Simulation summary

[rev-vdW-DF2] Al(Me-amd)(CH3)2 adsorbed on Al/Cu-terminated θ-CuAl2(101), Me-amd: N,N'-dimethylacetamidinate: shortest Al-Cu distance (adsorbate Al, surface Cu) = 2.54 Å, shortest N-Al distance (adsorbate N, surface Al) = 1.92 Å, Al–C bond length in the adsorbate = 1.99 Å, Al–N bond length in the adsorbate = 1.99 Å, maximum C–N bond distance in the adsorbate = 1.47 Å, carbon–carbon bond length in the adsorbate = 1.50 Å
[rev-vdW-DF2] Al(C2H5)Cl* on Al/Cu-terminated η2-CuAl(001), Miller indices in the b < c < a setting: shortest Al-Cu distance (adsorbate Al, surface Cu) = 2.54 Å, shortest adsorbate-surface Al-Al bond length = 2.71 Å, shortest Cl-Al distance (adsorbate Cl, surface Al) = 2.34 Å, Al–C bond length in the adsorbate = 1.99 Å, C–H bond length in the adsorbate = 1.10 Å, carbon–carbon bond length in the adsorbate = 1.53 Å